One impact of a neutral 15 eV Ar atom on bare amorphous Al2O3 (incident along the normal, on a line that passes 0.79 Å from O 0.6 Å below the top and 0.88 Å from Al 1.2 Å below the top, slab at 0 K) was studied in r²SCAN molecular dynamics (remark: not checked against measurements; the total energy wasn't well conserved; one trajectory, not a mean; a learned potential made the glass), where its kinetic energy of the reflected argon atom equals 1.53 eV and its retained energy fraction of reflected Ar equals 10.2 %.